According to r2SCAN, CaZn2N2 (#194) has a formation energy per atom of -0.50 eV per atom.